First-principles data

crystal  symmetry  system  method  remark  result
C  -  sheet, εyy = +2%, other strain components zero, y in-plane and ⊥ shortest lattice vector  DFT-HSE06  -  calculated band gap 0.00 eV
ZrPtS4  P2/m  -  DFT-PBE  -  hole mass (harmonic mean over directions) 0.561 m_e
ordered Na0.75Li0.25S  P-3m1  (0001) in-plane biaxial strain of +1.2%  DFT-PBE  -  mean electron effective mass 0.68 m_e
TiMo  C2/m  +2.25% [001] uniaxial strain, lateral dimensions fixed  PET-OMat-S (machine-learned potential)  -  energy relative to the unstrained cell 4.831 meV/atom; uniaxial stress, positive in tension 4.182 GPa
Sn2Si4C5Ge  P3m1  -  SevenNet-0 (machine-learned potential)  -  volume 13.9 Å³/atom
ordered WS1.5Te0.5  Pmc2_1  -  PET-OMat-S+D3(BJ) (machine-learned potential)  -  lowest optical phonon at the zone centre (negative if imaginary) 23.17 cm⁻¹
ZrSnS4  P2/m  1 GPa  PBE+D3(BJ)  -  volume 21.6 Å³/atom
RuPt  R-3m  -  DFT (LDA)  without LO-TO splitting  highest zone-center phonon frequency 225 cm-1
VPtNi2Si4  Pm  -  revTPSS  -  calculated band gap 0.00 eV
Cd2HgS3  P3m1  -  DFT-PBEsol  -  shear modulus (Hill average) 17.04 GPa; Young's modulus (Hill average) 46.79 GPa; elastic constant C11 90.39 GPa; elastic constant C12 50.00 GPa; elastic constant C13 44.09 GPa
WMoN2  P63/mmc  +1.6% biaxial strain in the (0001) plane, other dimensions held  PET-MAD-S 1.6 (machine-learned potential)  -  energy relative to the unstrained cell 10.76 meV/atom; mean in-plane stress, positive in tension 10.40 GPa
Ba3HfTi2O9  P4mm  -  DFT-PBE  -  hole mass (harmonic mean over directions) 1.282 m_e